Calculated properties

ZrWMo2N4 [P-3m1] (-0.5% biaxial strain in the (11-20) plane) was studied in SevenNet-l3i5 (machine-learned potential), where its volume equals 11 Å³/atom.

A sheet of SbInSe2Te (+0.5% biaxial strain in its plane) was studied in GGA-PBEsol (remark: doubtful), where its electron affinity equals 5.0 eV.